Computed values

DFT (PBEsol) gives MoTaN2 (space group P-3m1, #164) a N(E) within ~0.2 eV of EF of 0.383 states/eV per atom, a mean carrier speed at the Fermi energy of 6.291 10⁵ m/s, a VRH shear modulus G of 229.6 GPa, an E_Hill of 569.4 GPa, a second-order elastic constant C11 of 582.9 GPa and a second-order elastic constant C12 of 245.6 GPa.
rev-vdW-DF2 gives a two-dimensional structure of GeTiO3 (space group R-3, #148) (2 monolayers) a cleavage energy of 0.19 J/m².
DFT (PBE) predicts that a neutral Si vacancy (5-fold site) in BaIn4Si3 (space group P4/mmm) (32-atom cell) has a N(E) within ~0.4 eV of EF of 0.480 states/eV per atom.
DFT-LDA predicts that the (010) surface of YSc2N3 (space group Immm) (4.6 Å film) has a γ_surf of 1.32 J/m².